{"formula": "triclinic CsOH·4H2O", "sg": "P1", "xc": "r²SCAN+rVV10", "volume [A^3/atom]": 9.3}
{"formula": "trigonal RhPd2H5", "sg": "P3m1", "xc": "r²SCAN", "formation energy per atom [eV atom⁻¹]": -0.04}
{"formula": "tetragonal Zn4TlP3", "sg": "P4/mmm", "xc": "r²SCAN", "computed energy band gap [eV]": 0.28}
{"formula": "trigonal Ne2MoS2", "sg": "P-3m1", "xc": "HSE", "computed energy band gap [eV]": 1.75}
{"formula": "hexagonal LuAuO2", "sg": "P63/mmc", "xc": "DD-r²SCANH with spin-orbit coupling", "computed energy band gap [eV]": 3.72}
{"formula": "monoclinic AlTiTaO6", "sg": "P2", "xc": "r²SCAN", "formation energy per atom [eV atom⁻¹]": -3.23}
{"formula": "ScHfReIr7", "sg": "Amm2", "xc": "r²SCAN", "total magnetic moment per atom [μB per atom]": 0.00}
{"formula": "rhombohedral SnP2S6", "sg": "R3", "xc": "HSE", "computed direct gap E_g^dir [eV]": 2.22}
{"formula": "rhombohedral SrAg4As2", "sg": "R-3m", "xc": "r²SCAN", "volume [A^3/atom]": 21.0}
{"formula": "monoclinic S3I", "sg": "C2/m", "xc": "r²SCAN+D4", "computed direct gap E_g^dir [eV]": 2.04}
{"formula": "Y2SbH3", "sg": "P-3m1", "xc": "a learned potential, which relaxed it where DFT didn't", "MLIP-relaxed volume [A^3/atom]": 14.84, "MLIP formation energy of the MLIP-relaxed structure [eV atom⁻¹]": -0.833, "MLIP hull distance at the MLIP-optimized geometry [meV per atom]": 73}
{"formula": "rhombohedral LiRhZr2S6", "sg": "R-3", "xc": "r²SCAN+rVV10", "total magnetic moment per atom [μB per atom]": 0.00}
{"formula": "rhombohedral NaLaS2", "sg": "R3m", "xc": "DD-r²SCANH with spin-orbit coupling", "computed energy band gap [eV]": 4.04}
{"formula": "Ra2TaMoO6", "sg": "Fm-3m", "xc": "r²SCAN", "total magnetic moment per atom [μB per atom]": 0.00}
{"formula": "tetragonal CsV2O5", "sg": "P4/n", "experiment": "CsV2O5 (monoclinic, P21/c): density = 3.87 g/cm³", "xc": "r²SCAN+U", "crystal density [g/cm^3]": 3.20}
{"formula": "trigonal Rb2Mn3Cl8", "sg": "P-3m1", "xc": "r²SCAN+rVV10", "maximum magnetic moment on an individual atom [Bohr magnetons]": 4.37, "saturation magnetization [T]": 0.00, "E(lowest non-FM order) − E(FM) [meV per magnetic atom]": -55}